- potassium magnesium antimonide (KMgSb) in #129, gap: HSE06, wavelength: 589, thickness: 500: r2SCAN with independent particles and HSE06's gap IPA optical dielectric constant 7.17
- barium manganese phosphide (BaMn₂P₂) in #164: r2SCAN D_calc 4.48 g cm⁻³, cohesive energy 4.00 eV per atom
- CaCl2-type platinum(IV) oxide: HSE06 calculated smallest direct band-gap energy Eg,dir 2.04 eV, D_calc 11.90 g cm⁻³, E_hull (compound itself excluded from the hull) -151 meV atom⁻¹; vs lab value: PtO2 (P-3m1): density = 10.2 g/cm³
- Bi2Ge7Te10 in R3m: HSE06 calculated smallest direct band-gap energy Eg,dir 0.19 eV